Ca<sub>2</sub>TiSnO<sub>6</sub> in P4/mmm, tetragonal; GGA-PBE; wavenumber of the lowest-lying optical phonon at the Brillouin zone centre (negative if imaginary) -165.5 cm-1
Au<sub>2</sub>Ga in I4/mmm, tetragonal; MACE-MPA-0 (machine-learned potential) (remark: doubtful: it relaxed to a cell whose proportions differ from the given one's by over 8%); wavenumber of the lowest-lying optical phonon at the Brillouin zone centre (negative if imaginary) 47.55 cm-1
VBGe<sub>2</sub> in R3m, rhombohedral; PET-OMat-S (machine-learned potential); wavenumber of the lowest-lying optical phonon at the Brillouin zone centre (negative if imaginary) 75.92 cm-1
GeSSe, nanosheet, +1% biaxial strain in its plane; MACE-MPA-0 (machine-learned potential); wavenumber of the lowest-lying optical phonon at the Brillouin zone centre (negative if imaginary) 120.2 cm-1
Li<sub>2</sub>CuBi in Fm-3m, cubic, at 16 GPa; PET-MAD-S 1.6 (machine-learned potential); wavenumber of the lowest-lying optical phonon at the Brillouin zone centre (negative if imaginary) 91.83 cm-1
SrPbO<sub>3</sub> (strontium plumbate) in Pm-3m, cubic; r²SCAN; wavenumber of the lowest-lying optical phonon at the Brillouin zone centre (negative if imaginary) -90.03 cm-1
InBAs2 in R3m; DFT-LDA; wavenumber of the lowest-lying optical phonon at the Brillouin zone centre (negative if imaginary) 57.11 cm-1
LaPd<sub>2</sub>Ge<sub>2</sub> in I4/mmm, tetragonal, at 6 GPa; GGA-PBE; wavenumber of the lowest-lying optical phonon at the Brillouin zone centre (negative if imaginary) 59.60 cm-1
Ba2BiTaO6 in I4/m, +2.4% uniaxial strain along [001], other dimensions held; r²SCAN; wavenumber of the lowest-lying optical phonon at the Brillouin zone centre (negative if imaginary) -40.92 cm-1
ordered Ag<sub>2</sub>S<sub>0.5</sub>Se<sub>0.5</sub> in Amm2, orthorhombic; GGA-PBE; wavenumber of the lowest-lying optical phonon at the Brillouin zone centre (negative if imaginary) 31.20 cm-1
HfSSe in C2/m, monoclinic, at 3 GPa; rev-vdW-DF2; wavenumber of the lowest-lying optical phonon at the Brillouin zone centre (negative if imaginary) 58.33 cm-1
cubic perovskite strontium hafnate; LAK; wavenumber of the lowest-lying optical phonon at the Brillouin zone centre (negative if imaginary) 45.68 cm-1
La<sub>3</sub>GdO<sub>6</sub> in P3m1, trigonal; MACE-MPA-0 (machine-learned potential); wavenumber of the lowest-lying optical phonon at the Brillouin zone centre (negative if imaginary) 52.39 cm-1
RuIrAgCu in P3m1, trigonal; MACE-MPA-0 (machine-learned potential); wavenumber of the lowest-lying optical phonon at the Brillouin zone centre (negative if imaginary) 49.41 cm-1
TiNbSi<sub>4</sub> in F222, orthorhombic; MACE-MPA-0 (machine-learned potential); wavenumber of the lowest-lying optical phonon at the Brillouin zone centre (negative if imaginary) 183.4 cm-1
Mg<sub>2</sub>ZnO<sub>3</sub> in P-3m1, trigonal, +2% uniaxial strain along [0001], other dimensions held; DFT-LDA; wavenumber of the lowest-lying optical phonon at the Brillouin zone centre (negative if imaginary) 145.7 cm-1
cubic tin monophosphide, +3% uniaxial strain along [001]; GGA-PBEsol; wavenumber of the lowest-lying optical phonon at the Brillouin zone centre (negative if imaginary) -55.90 cm-1
ordered Mg<sub>0.5</sub>Cd<sub>0.5</sub>Te in R3m, rhombohedral; r²SCAN; wavenumber of the lowest-lying optical phonon at the Brillouin zone centre (negative if imaginary) 34.84 cm-1
K4TiCO6 in C2; CHGNet 0.3.0 (machine-learned potential) (remark: doubtful); wavenumber of the lowest-lying optical phonon at the Brillouin zone centre (negative if imaginary) -124.3 cm-1
Sc<sub>3</sub>Y<sub>2</sub>GaN<sub>6</sub> in R3, rhombohedral; PET-OMAD-S (machine-learned potential); wavenumber of the lowest-lying optical phonon at the Brillouin zone centre (negative if imaginary) 90.44 cm-1
TiO<sub>2</sub> (titanium dioxide) in P4<sub>2</sub>/nmc, tetragonal, at 8 GPa; DFT-LDA; wavenumber of the lowest-lying optical phonon at the Brillouin zone centre (negative if imaginary) -106.8 cm-1
ordered Sn<sub>0.5</sub>Ge<sub>0.5</sub> in P6<sub>3</sub>mc, hexagonal, -1.6% uniaxial strain along [11-20]; r²SCAN; wavenumber of the lowest-lying optical phonon at the Brillouin zone centre (negative if imaginary) 40.54 cm-1
BiGaN2 in R-3m; PET-MAD-S 1.6 (machine-learned potential); wavenumber of the lowest-lying optical phonon at the Brillouin zone centre (negative if imaginary) -150.5 cm-1
Mg<sub>2</sub>HgZnO<sub>4</sub> in P4mm, tetragonal; SevenNet-l3i5 (machine-learned potential); wavenumber of the lowest-lying optical phonon at the Brillouin zone centre (negative if imaginary) 49.72 cm-1